First-principles data

[r2SCAN+rVV10] Ga3AsS3 (No. 9): density = 4.08 g/cm³, energy above competing phases = 14 meV/atom, cohesive energy = 3.75 eV/atom
[r2SCAN, against HSE06's band edges] CaHf2GeO7 (No. 63), Cl interstitial defect (Cl(i)): defect's donor level, below the conduction-band bottom = 3.94 eV, defect's acceptor level, above the valence-band top = 2.19 eV, defect's deepest level, from the nearer band edge = 2.19 eV